First-principles data

wurtzite GaN with Sr on 8.33% of the cation sites and Hf on 8.33% of the cation sites, stress-free, one quasi-random Ga40Sr4Hf4N48 cell by DFT (PBEsol) (remark: the same calculation in r2SCAN+rVV10 missed its lab check) → optical dielectric constant normal to the c-axis 6.31, extraordinary component of the high-frequency dielectric tensor, E ∥ c 6.54
wurtzite Zn0.67Mg0.33O doped with 16.7% Sr on the cation sites, cell and ions relaxed to zero stress, single Zn24Mg16Sr8O48 SQS cell by DFT-LDA (remark: the same calculation in r2SCAN+rVV10 missed its lab check) → optical dielectric constant normal to the c-axis 3.91, extraordinary component of the high-frequency dielectric tensor, E ∥ c 3.96
wurtzite AlN co-doped with In (16.7% of cation sites) and La (16.7% of cation sites), cell and ions relaxed to zero stress, single Al32In8La8N48 SQS cell by r2SCAN meta-GGA (remark: the same calculation in r2SCAN+rVV10 missed its lab check) → optical dielectric constant normal to the c-axis 5.52, extraordinary component of the high-frequency dielectric tensor, E ∥ c 5.62
wurtzite GaN co-doped with Mg (12.5% of cation sites) and W (4.17% of cation sites), cell and ions relaxed to zero stress, single Ga40Mg6W2N48 SQS cell by r2SCAN+rVV10 (remark: this method missed its lab check) → optical dielectric constant normal to the c-axis 5.57, extraordinary component of the high-frequency dielectric tensor, E ∥ c 5.84